Computed values

With the study of adsorption in HSE06 (starting from r2SCAN's structures), we obtain for a (100)-oriented surface of rock-salt scandium monoantimonide an energy of oxygen adsorption with the Heyd–Scuseria–Ernzerhof (HSE06) functional of -0.33 eV. With the study of adsorption in HSE06 (starting from r2SCAN+rVV10's structures), we obtain for a (-113)-oriented surface of silver bismuth sulphide (AgBiS<sub>2</sub>) (space group C2/c, No. 15) an energy of oxygen adsorption with the Heyd–Scuseria–Ernzerhof (HSE06) functional of 1.99 eV, an energy of sulfur adsorption with the Heyd–Scuseria–Ernzerhof (HSE06) functional of 0.87 eV and an E<sub>ads</sub>(O) − E<sub>ads</sub>(S) (HSE06) of 1.12 eV. With the study of adsorption in HSE06 (starting from r2SCAN's structures), we obtain for the (0001) surface of KNb12C8Se8 (space group P3m1) (remark: on one of two sides that nearly tie) an energy of oxygen adsorption with the Heyd–Scuseria–Ernzerhof (HSE06) functional of 2.59 eV. Calculations on a (10-10)-oriented surface of V<sub>4</sub>AlC<sub>3</sub> MAX phase (space group P6<sub>3</sub>/mmc, No. 194) with the study of adsorption in HSE06 (starting from r2SCAN's structures) yield an energy of oxygen adsorption with the Heyd–Scuseria–Ernzerhof (HSE06) functional of -1.74 eV. Calculations on a (102)-oriented surface of CuZn<sub>2</sub>GaTe<sub>4</sub> (space group I-42m, No. 121) with the study of adsorption in HSE06 (starting from r2SCAN+rVV10's structures) yield an energy of oxygen adsorption with the Heyd–Scuseria–Ernzerhof (HSE06) functional of 1.80 eV, an energy of sulfur adsorption with the Heyd–Scuseria–Ernzerhof (HSE06) functional of 0.57 eV and an E<sub>ads</sub>(O) − E<sub>ads</sub>(S) (HSE06) of 1.23 eV. With the study of adsorption in HSE06 (starting from r2SCAN's structures), we obtain for the (001) surface of BaSrC3 (space group C2/m) an energy of oxygen adsorption with the Heyd–Scuseria–Ernzerhof (HSE06) functional of 0.19 eV, an energy of sulfur adsorption with the Heyd–Scuseria–Ernzerhof (HSE06) functional of -1.62 eV and an E<sub>ads</sub>(O) − E<sub>ads</sub>(S) (HSE06) of 1.81 eV. With the study of adsorption in HSE06 (starting from r2SCAN's structures), we obtain for the (001) surface of NiPd2Ag2Al2 (space group I4/mmm) an energy of oxygen adsorption with the Heyd–Scuseria–Ernzerhof (HSE06) functional of 2.63 eV. With the study of adsorption in HSE06 (starting from r2SCAN+rVV10's structures), we obtain for a (001)-oriented surface of Sr<sub>3</sub>AlN<sub>3</sub> (space group C2/m, No. 12) an energy of oxygen adsorption with the Heyd–Scuseria–Ernzerhof (HSE06) functional of 0.48 eV.